Computed values

Formula & Symmetry & Case & Functional & Remark & Result \\
\hline
As2 In7 P5 & I$\bar{4}$m2, #119 & +1.5% biaxial strain parallel to (100) & HSE06 & - & theoretical smallest valence-to-conduction band gap at the same k-point 0.842 eV \\
F6 H1 Pd1 & C2/m, #12 & -1.5% biaxial strain parallel to (001) & r2SCAN+D3(BJ) & - & elastic strain energy 1.811 meV per atom; mean in-plane normal stress in the tension-positive convention -0.781 GPa \\
strontium hafnium platinum oxide Sr$_2$HfPtO$_6$ & C2/m, #12 & - & HSE03 & - & theoretical smallest valence-to-conduction band gap at the same k-point 3.307 eV \\
intermetallic Fe$_4$CoSn$_2$ & R$\bar{3}$m, #166 & - & r2SCAN & - & V/N 14.1 Å³/atom \\
intermetallic NiCu$_2$Al$_4$ & Cmmm, #65 & constrained to the IrCu$_2$Al$_4$ lattice & HSE06 & - & density of states N(E) averaged over approximately E$_F$ ± 0.2 eV 0.166 states/eV per atom; isotropic Poisson ratio (VRH) 0.204; aggregate compressional wave velocity V$_P$ 6.476 km s⁻¹; v$_t$ (polycrystal) 3.948 km s⁻¹; elastic Debye temperature θ$_D$ 533.1 K \\
NbPdSi & Pnma & -1.2% biaxial strain in the (010) plane & r2SCAN & - & elastic strain energy 3.227 meV per atom; mean in-plane normal stress in the tension-positive convention -2.985 GPa \\
Cu2CdIn2Se5 & Cm & - & MACE-MPA-0+D3(BJ) (machine-learned potential) & - & V/N 25.2 Å³/atom \\
Hg2Be3Se3Te2 & Cm & -1% uniaxial strain along [010] & SevenNet-0 (machine-learned potential) & - & elastic strain energy 0.382 meV per atom; uniaxial stress σ (positive in tension) -0.514 GPa \\
potassium nickel lead oxide K$_2$NiPbO$_4$ & P2/m, #10 & AFM, alternating (001) planes & HSE06 & doubtful: it includes the strain energy of another functional's geometry & total energy relative to the FM-initialised calculation -0.11 meV per Ni atom \\
Ag1 Na1 Si1 Te4 Zn1 & I$\bar{4}$, #82 & - & PET-MAD-S 1.6 (machine-learned potential) & - & minimum optical phonon frequency ω$_{min}$ at the Γ point (imaginary modes negative) 43.28 1/cm \\
intermetallic Ta$_3$Zr$_2$Fe$_2$ & C2/m, #12 & -2.4% biaxial strain parallel to (001) & r2SCAN & - & maximum distance from Zr to its first-shell neighbors 2.572 Å; perpendicular strain ε$_⊥$ along the (001) normal 2.891 % \\
magnesium zinc selenide MgZnSe$_2$ & P3m1, #156 & - & r2SCAN & - & theoretical band gap 2.24 eV \\
Mg2AlSbN4 & Pmn21 & - & HSE06 & - & theoretical band gap 3.14 eV \\
intermetallic CoCu & P$\bar{3}$m1, #164 & at 15 GPa & LDA & - & density of states N(E) averaged over approximately E$_F$ ± 0.2 eV 0.768 states/eV per atom; DOS spin polarization near E$_F$ -43.30 %; maximum local spin moment 1.531 Bohr magnetons; magneto-crystalline anisotropy energy per atom (positive values indicate an easy axis) 0.017 meV per atom; MAE per unit volume (positive for easy-axis anisotropy) 0.279 MJ/m³; μ$_{orb}$ of the most magnetic element 0.067 Bohr magnetons \\
Ni3Se4 & Fd-3m & +1% biaxial strain in the (001) plane & PBEsol & - & density of states N(E) averaged over approximately E$_F$ ± 0.4 eV 0.635 states/eV per atom; elastic strain energy 1.729 meV per atom; mean in-plane normal stress in the tension-positive convention 1.538 GPa \\
Hf3 S2 Se1 Ta1 Te5 & Pm, #6 & +3% biaxial strain parallel to (010) & r2SCAN & - & theoretical band gap 0.00 eV \\